Simulation summary

Calculations on CsKTl2Cl4 (cesium potassium thallium chloride) (I4mm) with r2SCAN+rVV10 yield a theoretical direct band gap of 2.70 eV.
Calculations on CdBeF4 (cadmium beryllium fluoride) (I41/amd) with HSE06 yield a theoretical direct band gap of 7.39 eV.
With HSE06, we obtain for NaCaLaCl6 (sodium calcium lanthanum chloride) (P3) a theoretical direct band gap of 6.09 eV.
With HSE06, we obtain for K2SrCl4 (potassium strontium chloride) (I-42d) a theoretical direct band gap of 6.56 eV.
Calculations on In2Ti2O7 (indium titanium oxide) (Fd-3m) with HSE06 yield a theoretical direct band gap of 2.25 eV.
Calculations on ordered AgI0.5Cl0.5 (R-3m) with HSE06 yield a theoretical direct band gap of 1.73 eV.
Calculations on ZnGa2I4 (zinc gallium iodide) (P21) with HSE06 yield a theoretical direct band gap of 2.80 eV.
With HSE06, we obtain for NbIO6 (R-3) a theoretical direct band gap of 3.65 eV.
Calculations on NaCl-type BaPo with HSE06 yield a theoretical direct band gap of 2.54 eV.
Calculations on RbLuO2 (R-3m) with HSE06 yield a theoretical direct band gap of 5.16 eV.
Calculations on AgZn2InTe4 (silver zinc indium telluride) (I-42m) with HSE06 yield a theoretical direct band gap of 1.47 eV.
Calculations on Li2SiTe3 (Cmc21) with HSE06 yield a theoretical direct band gap of 2.28 eV.
With HSE06, we obtain for SrPb(BO3)2 (R-3) a theoretical direct band gap of 4.35 eV.
With HSE06, we obtain for ScGeO2N (P63/mmc) a theoretical direct band gap of 3.41 eV, a crystal density of 5.05 g/cm³ and an energy above the convex hull of competing phases of 100 meV per atom.
Calculations on CdTaAsO6 (P312) with HSE06 yield a theoretical direct band gap of 4.20 eV.
Calculations on TiNF (R-3m) with HSE06 yield a theoretical direct band gap of 2.95 eV.